Calculated properties

[r2SCAN+rVV10 shifted to the HSE06 gap] H2SeBr6 (space group C2/c): absorption threshold for vertical transitions at α = 1 μm⁻¹ = 3.11 eV, theoretical absorption edge offset above Eg = 0.11 eV, absorption threshold for vertical transitions at α = 10 μm⁻¹ = 3.19 eV, direct optical absorption coefficient α at λ = 589 nm = 0.00 per μm, ideal solar cell efficiency for a 0.5 μm thick absorber with direct absorption only = 3.3 %
[r2SCAN+rVV10 shifted to the HSE06 gap] C8H16HgMnN12S8 (space group I-4): absorption threshold for vertical transitions at α = 1 μm⁻¹ = 4.32 eV, theoretical absorption edge offset above Eg = 0.44 eV, absorption threshold for vertical transitions at α = 10 μm⁻¹ = 4.61 eV, direct optical absorption coefficient α at λ = 589 nm = 0.00 per μm, ideal solar cell efficiency for a 0.5 μm thick absorber with direct absorption only = 0.0 %
[r2SCAN shifted to the HSE06 gap] PaON (space group Pnma, #62): absorption threshold for vertical transitions at α = 1 μm⁻¹ = 3.43 eV, theoretical absorption edge offset above Eg = 0.25 eV, absorption threshold for vertical transitions at α = 10 μm⁻¹ = 3.63 eV, direct optical absorption coefficient α at λ = 589 nm = 0.00 per μm, ideal solar cell efficiency for a 0.5 μm thick absorber with direct absorption only = 1.5 %
[r2SCAN shifted to the HSE06 gap] Cs2Sb3O(PO4)3 (space group P-1): absorption threshold for vertical transitions at α = 1 μm⁻¹ = 5.19 eV, theoretical absorption edge offset above Eg = 0.06 eV, absorption threshold for vertical transitions at α = 10 μm⁻¹ = 5.39 eV, direct optical absorption coefficient α at λ = 589 nm = 0.00 per μm, ideal solar cell efficiency for a 0.5 μm thick absorber with direct absorption only = 0.0 %
[r2SCAN+rVV10 shifted to the HSE06 gap] K2Cu(C2O4)2·4H2O (space group P21/c, #14): absorption threshold for vertical transitions at α = 1 μm⁻¹ = 4.89 eV, theoretical absorption edge offset above Eg = 0.64 eV, absorption threshold for vertical transitions at α = 10 μm⁻¹ = 5.30 eV, direct optical absorption coefficient α at λ = 589 nm = 0.00 per μm, ideal solar cell efficiency for a 0.5 μm thick absorber with direct absorption only = 0.0 %
[r2SCAN+U shifted to the HSE06 gap] CoMnV4O12 (space group P1, #1): absorption threshold for vertical transitions at α = 1 μm⁻¹ = 2.80 eV, theoretical absorption edge offset above Eg = 0.04 eV, absorption threshold for vertical transitions at α = 10 μm⁻¹ = 3.04 eV, direct optical absorption coefficient α at λ = 589 nm = 0.00 per μm, ideal solar cell efficiency for a 0.5 μm thick absorber with direct absorption only = 6.8 %
[r2SCAN shifted to the HSE06 gap] Sr2BN2I (space group P21/m, #11): absorption threshold for vertical transitions at α = 1 μm⁻¹ = 4.53 eV, theoretical absorption edge offset above Eg = 0.89 eV, absorption threshold for vertical transitions at α = 10 μm⁻¹ = 5.07 eV, direct optical absorption coefficient α at λ = 589 nm = 0.00 per μm, ideal solar cell efficiency for a 0.5 μm thick absorber with direct absorption only = 0.0 %
[r2SCAN+rVV10 shifted to the HSE06 gap] HgN2F2 (space group C2/m, #12): absorption threshold for vertical transitions at α = 1 μm⁻¹ = 4.52 eV, theoretical absorption edge offset above Eg = 0.63 eV, absorption threshold for vertical transitions at α = 10 μm⁻¹ = 5.90 eV, direct optical absorption coefficient α at λ = 589 nm = 0.00 per μm, ideal solar cell efficiency for a 0.5 μm thick absorber with direct absorption only = 0.0 %
[r2SCAN shifted to the HSE06 gap + spin-orbit coupling] LiTlSrBr4 (space group P21/m): absorption threshold for vertical transitions at α = 1 μm⁻¹ = 4.71 eV, theoretical absorption edge offset above Eg = 0.25 eV, absorption threshold for vertical transitions at α = 10 μm⁻¹ = 4.76 eV, direct optical absorption coefficient α at λ = 589 nm = 0.00 per μm, ideal solar cell efficiency for a 0.5 μm thick absorber with direct absorption only = 0.0 %
[r2SCAN+U shifted to the HSE06 gap] Zn3Cr4(PO4)6 (space group P-1, #2): absorption threshold for vertical transitions at α = 1 μm⁻¹ = 4.69 eV, theoretical absorption edge offset above Eg = 0.28 eV, absorption threshold for vertical transitions at α = 10 μm⁻¹ = 5.83 eV, direct optical absorption coefficient α at λ = 589 nm = 0.00 per μm, ideal solar cell efficiency for a 0.5 μm thick absorber with direct absorption only = 0.0 %
[r2SCAN shifted to the HSE06 gap] Zn4Ta2O9 (space group P-1): absorption threshold for vertical transitions at α = 1 μm⁻¹ = 5.04 eV, theoretical absorption edge offset above Eg = 0.31 eV, absorption threshold for vertical transitions at α = 10 μm⁻¹ = 5.43 eV, direct optical absorption coefficient α at λ = 589 nm = 0.00 per μm, ideal solar cell efficiency for a 0.5 μm thick absorber with direct absorption only = 0.0 %
[r2SCAN+rVV10 shifted to the HSE06 gap] C5H11N2O5P (space group P-1): absorption threshold for vertical transitions at α = 1 μm⁻¹ = 4.64 eV, theoretical absorption edge offset above Eg = 0.10 eV, absorption threshold for vertical transitions at α = 10 μm⁻¹ = 4.89 eV, direct optical absorption coefficient α at λ = 589 nm = 0.00 per μm, ideal solar cell efficiency for a 0.5 μm thick absorber with direct absorption only = 0.0 %
[r2SCAN shifted to the HSE06 gap] Ca2Bi2O5 (space group P-1, #2): absorption threshold for vertical transitions at α = 1 μm⁻¹ = 3.88 eV, theoretical absorption edge offset above Eg = 0.13 eV, absorption threshold for vertical transitions at α = 10 μm⁻¹ = 4.25 eV, direct optical absorption coefficient α at λ = 589 nm = 0.00 per μm, ideal solar cell efficiency for a 0.5 μm thick absorber with direct absorption only = 0.1 %
[r2SCAN+rVV10 shifted to the HSE06 gap] C11H12N4 (space group C2/c, #15): absorption threshold for vertical transitions at α = 1 μm⁻¹ = 4.76 eV, theoretical absorption edge offset above Eg = 0.11 eV, absorption threshold for vertical transitions at α = 10 μm⁻¹ = 4.81 eV, direct optical absorption coefficient α at λ = 589 nm = 0.00 per μm, ideal solar cell efficiency for a 0.5 μm thick absorber with direct absorption only = 0.0 %
[r2SCAN+rVV10 shifted to the HSE06 gap] PtC2N2H8Cl2 (space group P-1, #2): absorption threshold for vertical transitions at α = 1 μm⁻¹ = 4.64 eV, theoretical absorption edge offset above Eg = 1.34 eV, absorption threshold for vertical transitions at α = 10 μm⁻¹ = 4.80 eV, direct optical absorption coefficient α at λ = 589 nm = 0.00 per μm, ideal solar cell efficiency for a 0.5 μm thick absorber with direct absorption only = 0.3 %
[r2SCAN shifted to the HSE06 gap + spin-orbit coupling] CsLi2SbI6 (space group R-3, #148): absorption threshold for vertical transitions at α = 1 μm⁻¹ = 3.02 eV, theoretical absorption edge offset above Eg = 0.08 eV, absorption threshold for vertical transitions at α = 10 μm⁻¹ = 3.02 eV, direct optical absorption coefficient α at λ = 589 nm = 0.00 per μm, ideal solar cell efficiency for a 0.5 μm thick absorber with direct absorption only = 4.2 %
[r2SCAN+rVV10 shifted to the HSE06 gap] CsLi2Cl2F (space group Cmcm): absorption threshold for vertical transitions at α = 1 μm⁻¹ = 6.93 eV, theoretical absorption edge offset above Eg = 0.13 eV, absorption threshold for vertical transitions at α = 10 μm⁻¹ = 7.70 eV, direct optical absorption coefficient α at λ = 589 nm = 0.00 per μm, ideal solar cell efficiency for a 0.5 μm thick absorber with direct absorption only = 0.0 %
[r2SCAN shifted to the HSE06 gap] rutile-type PdF2: absorption threshold for vertical transitions at α = 1 μm⁻¹ = 3.64 eV, theoretical absorption edge offset above Eg = 0.41 eV, absorption threshold for vertical transitions at α = 10 μm⁻¹ = 3.69 eV, direct optical absorption coefficient α at λ = 589 nm = 0.00 per μm, ideal solar cell efficiency for a 0.5 μm thick absorber with direct absorption only = 1.1 %
[r2SCAN shifted to the HSE06 gap] Rb2SnF8 (space group C2/m): absorption threshold for vertical transitions at α = 1 μm⁻¹ = 6.07 eV, theoretical absorption edge offset above Eg = 0.02 eV, absorption threshold for vertical transitions at α = 10 μm⁻¹ = 6.11 eV, direct optical absorption coefficient α at λ = 589 nm = 0.00 per μm, ideal solar cell efficiency for a 0.5 μm thick absorber with direct absorption only = 0.0 %
[r2SCAN+rVV10 shifted to the HSE06 gap] C16H18N2O3 (space group P21, #4): absorption threshold for vertical transitions at α = 1 μm⁻¹ = 4.33 eV, theoretical absorption edge offset above Eg = 0.06 eV, absorption threshold for vertical transitions at α = 10 μm⁻¹ = 4.44 eV, direct optical absorption coefficient α at λ = 589 nm = 0.00 per μm, ideal solar cell efficiency for a 0.5 μm thick absorber with direct absorption only = 0.0 %
[r2SCAN+rVV10 shifted to the HSE06 gap] Rb2PaI2Cl4 (space group I4/mmm): absorption threshold for vertical transitions at α = 1 μm⁻¹ = 4.44 eV, theoretical absorption edge offset above Eg = 1.09 eV, absorption threshold for vertical transitions at α = 10 μm⁻¹ = 6.07 eV, direct optical absorption coefficient α at λ = 589 nm = 0.00 per μm, ideal solar cell efficiency for a 0.5 μm thick absorber with direct absorption only = 0.0 %
[r2SCAN+U shifted to the HSE06 gap] RbSrCeCl6 (space group P-31c): absorption threshold for vertical transitions at α = 1 μm⁻¹ = 6.39 eV, theoretical absorption edge offset above Eg = 1.52 eV, absorption threshold for vertical transitions at α = 10 μm⁻¹ = 7.98 eV, direct optical absorption coefficient α at λ = 589 nm = 0.00 per μm, ideal solar cell efficiency for a 0.5 μm thick absorber with direct absorption only = 0.0 %
[r2SCAN+rVV10 shifted to the HSE06 gap] Na2AgCaBr5 (space group Cmc21, #36): absorption threshold for vertical transitions at α = 1 μm⁻¹ = 4.27 eV, theoretical absorption edge offset above Eg = 0.17 eV, absorption threshold for vertical transitions at α = 10 μm⁻¹ = 5.42 eV, direct optical absorption coefficient α at λ = 589 nm = 0.00 per μm, ideal solar cell efficiency for a 0.5 μm thick absorber with direct absorption only = 0.0 %
[r2SCAN+rVV10 shifted to the HSE06 gap] C12H20Cl2N2O2Pd (space group P21): absorption threshold for vertical transitions at α = 1 μm⁻¹ = 3.66 eV, theoretical absorption edge offset above Eg = 0.00 eV, absorption threshold for vertical transitions at α = 10 μm⁻¹ = 3.87 eV, direct optical absorption coefficient α at λ = 589 nm = 0.00 per μm, ideal solar cell efficiency for a 0.5 μm thick absorber with direct absorption only = 0.6 %